Computed values

At the r2SCAN level, a (110) slab of Pd2AuAl (P4/mmm) shows a surface energy of 1.4 J m-2.